DFT results

Within HSE12s, ZnCd3Te4 (space group R3m) is found to have a computed E_gap of 1.64 eV.
Within DFT (LDA), Ca2MgAsSb (space group #36) is found to have an E_form of -1.03 eV atom⁻¹.
ZnCd3Se2Te2 (space group #38) was studied in DFT-PBEsol, where its lowest zone-center optical phonon frequency (negative if imaginary) equals 28.65 1/cm, its orientation-averaged phonon thermal conductivity at room temperature equals 3.666 W/(m K) and its directionally averaged lattice thermal conductivity at room temperature without isotope scattering equals 3.712 W/(m K).
TiPtAuZn (space group #119) was studied in vdW-DF, where its E_form equals -0.58 eV atom⁻¹.
Within DFT-r2SCAN, Sc2NiSb (space group Amm2) (on the lattice of Sc2NiAs) is found to have a mean nearest-neighbour (NN) spacing of 2.562 Å and a mean bond length between the Sb site and its 9 nearest neighbours of 2.746 Å.
Within DFT-PBEsol, NbMo3 (space group P4/mmm) (remark: without LO-TO splitting) is found to have a top zone-centre optical mode of 260 1/cm.
Within DFT-r2SCAN, V2W2CN3 (space group Pmm2) is found to have a DOS near EF (about ±0.2 eV) of 0.286 states/eV per atom.
Within DFT-r2SCAN, HfCoGe2Si2 (space group R3m) is found to have a ρλ along the c-axis of 16.05 10⁻¹⁶ Ω m².